an MFM capacitor of tetragonal (P4mm) PbTiO3 (001) with its TiN(001) top and bottom electrodes shorted (16 cation planes thick, ending in TiO2 below and PbO above, rock-salt TiN strained to fit the film, abrupt single-domain model, polarized toward the top interface, planes counted from the interface that the polarization points away from) was studied in r2SCAN+rVV10 (remark: not checked against measurements; the electrode is strained by up to 8.1%), where its layer-resolved density of states at EF for cation layer 1 equals 0.41 per eV per cation, its layer-resolved density of states at EF for cation layer 2 equals 0.0041 per eV per cation, its layer-resolved density of states at EF for cation layer 3 equals 0.26 per eV per cation, its layer-resolved density of states at EF for cation layer 4 equals 0.0023 per eV per cation, its layer-resolved density of states at EF for cation layer 5 equals 0.19 per eV per cation and its layer-resolved density of states at EF for cation layer 6 equals 0.0021 per eV per cation.